Task: estimate the ωB97M-V without VV10//ωB97X-D3(BJ) result for gaseous Hf(NMe2)2(NEtMe) (name: bis(dimethylamido)(ethylmethylamido)hafnium) (remark: not checked against measurements).
Answer: rotationally averaged electronic polarisability in the static limit 26.1 Å3

Q: What does ωB97M-V without VV10//ωB97X-D3(BJ) give for gaseous SiMe2(nBu) (name: butyldimethylsilicon) (remark: not checked against measurements)?
A: The rotationally averaged electronic polarisability in the static limit is 16.3 Å3.